Calculated properties

When a neutral ruthenium interstitial (Ru$_{\mathrm{i}}$) in Cl$_{4}$F$_{2}$K$_{2}$Ru (C2/m) (36-atom cell) is calculated with N12 (remark: doubtful: the moment doesn't fit the electron count, so bands are partly filled on this k-mesh), the M$_{tot}$ per cell is 7.333 Bohr magnetons and the maximum local spin moment is 1.373 Bohr magnetons.
We ran CAM-B3LYP on cadmium substituting for manganese (Cd$_{\mathrm{Mn}}$) in MnN$_{3}$Sr$_{3}$ (Cmcm) (1 in 4) and found that its M$_{tot}$ per cell is 3 Bohr magnetons and its maximum local spin moment is 1.768 Bohr magnetons.
When Na substituting for La in delafossite LaCuO2 (R-3m) (1 in 8) is calculated with SOGGA, the M$_{tot}$ per cell is 1.995 Bohr magnetons and the maximum local spin moment is 0.159 Bohr magnetons.
We ran PBEsol+U on Co substituting for Fe in CaFeGaO4 (Cmcm) (1 in 6) and found that its M$_{tot}$ per cell is 1 Bohr magnetons and its maximum local spin moment is 4.131 Bohr magnetons.
When a neutral In vacancy (site 1 of 8) in a sheet of In8TeS2Se5 (32-atom cell) is calculated with DFT-LDA (remark: doubtful), the M$_{tot}$ per cell is 0.329 Bohr magnetons and the maximum local spin moment is 0.061 Bohr magnetons.
We ran DD-r²SCANH on a neutral missing antimony atom (V$_{\mathrm{Sb}}$) in HInKSb (R3m) (52-atom cell) (remark: doubtful) and found that its M$_{tot}$ per cell is 1 Bohr magnetons.
When silver substituting for zirconium (Ag$_{\mathrm{Zr}}$) in m-O$_{2}$Zr (1 in 8) is calculated with TM, the M$_{tot}$ per cell is 0.999 Bohr magnetons and the maximum local spin moment is 0.294 Bohr magnetons.
We ran GAM on a neutral Zr-on-Na antisite in Na2ZrF6 (P-31m) (27-atom cell) and found that its M$_{tot}$ per cell is 3 Bohr magnetons and its maximum local spin moment is 1.166 Bohr magnetons.
When a neutral missing indium atom (V$_{\mathrm{In}}$) (site 3 of 5) in As$_{2}$In$_{5}$NP$_{2}$ (Cm) (30-atom cell) is calculated with r²SCAN, the M$_{tot}$ per cell is 0.926 Bohr magnetons and the maximum local spin moment is 0.099 Bohr magnetons.
We ran DFT-LDA on antimony substituting for tellurium (Sb$_{\mathrm{Te}}$) (site 6 of 8) in ordered Cd$_{0.375}$Zn$_{0.625}$Te (Cm) (1 in 24) (remark: doubtful) and found that its M$_{tot}$ per cell is 0.449 Bohr magnetons and its maximum local spin moment is 0.161 Bohr magnetons.
We ran r²SCAN on cobalt substituting for vanadium (Co$_{\mathrm{V}}$) in AlIn$_{2}$O$_{6}$V (R3) (1 in 4) and found that its M$_{tot}$ per cell is 8 Bohr magnetons and its maximum local spin moment is 2.607 Bohr magnetons.
When rhenium substituting for bismuth (Re$_{\mathrm{Bi}}$) in trirutile-type Bi$_{2}$MgO$_{6}$ (1 in 8) is calculated with r²SCAN, the M$_{tot}$ per cell is 0.074 Bohr magnetons and the maximum local spin moment is 0.024 Bohr magnetons.